First-principles data

1. Au diffusion in bulk fcc Cu: RPBE (remark: the same calculation in r2SCAN missed its lab check) Au–V pair migration energy (Cu sites) 0.70 eV